Calculations on an O atom (of a hydroxyl; neighbours Ga at 1.94 Å (which has 4 O), In at 2.15 Å (5 O); H at 0.970 Å; 0.97 Å from the defect) at interstitial H (charge -1; as a hydroxyl; nearest metals Ga at 2.4 Å, In at 2.6 Å, Ga at 2.9 Å, Ga at 3.0 Å and Ga at 3.1 Å) in amorphous ternary oxide containing indium and gallium in a mole ratio of 1 to 1 with LAK on r2SCAN geometries (remark: such values missed their lab check; a learned potential made the glass; metals trap two of the electrons, and in HSE06 such forms are almost never as stable as charge +1; includes a lasting rearrangement of the glass) yield a quadrupole coupling C_Q of ¹⁷O of -7.11 MHz and a field-gradient asymmetry η of 0.61.

With LAK on r2SCAN geometries, we obtain for an O atom (bonded to 3 In at 2.09 to 2.21 Å) in amorphous ternary oxide containing indium and gallium in a mole ratio of 3 to 1 (defect-free, quenched sample 3) (remark: such values missed their lab check; a learned potential made the glass) a quadrupole coupling C_Q of ¹⁷O of 4.50 MHz.